## short-circuited W(110)/Hf0.5Zr0.5O2(001)/W(110) capacitor with a polar Pca2_1 film, 8 cation planes thick, ordered alloy, bcc W strained to fit the film, abrupt single-domain model, polarization counted from cubic fluorite, with 1/2 O removed for each outermost cation at its top interface, polarized away from the top interface
spin-polarized r²SCAN+rVV10 on geometries relaxed without spin results
remark: not checked against measurements; includes any change in the interface's reconstruction
ΔE vs. stoichiometric interface (ref. O2, 0 K, no correction): 4.48 eV per O removed

## ferroelectric Pca2_1 Hf0.5Zr0.5O2(001) film sandwiched between Ti-terminated TiN(111) electrodes under short-circuit conditions, 8 cation planes thick, ordered alloy, rock-salt TiN strained to fit the film, abrupt single-domain model, polarization counted from cubic fluorite, with 1 O removed for each outermost cation at its top interface, polarized toward the top interface
RPBE on r²SCAN+rVV10 geometries results
remark: not checked against measurements; an energy is sensitive to spin; the reference film became distorted at an interface; includes any change in the interface's reconstruction
ΔE vs. stoichiometric interface (ref. O2, 0 K, no correction): 4.74 eV per O removed

## short-circuited Mo(110)/Hf0.5Zr0.5O2(001)/Mo(110) capacitor with a polar Pca2_1 film, 8 cation planes thick, ordered alloy, bcc Mo strained to fit the film, abrupt single-domain model, polarization counted from cubic fluorite, with 1/2 O removed for each outermost cation at its top interface, polarized toward the top interface
PBEsol on r²SCAN+rVV10 geometries results
remark: not checked against measurements; includes any change in the interface's reconstruction
ΔE vs. stoichiometric interface (ref. O2, 0 K, no correction): 4.48 eV per O removed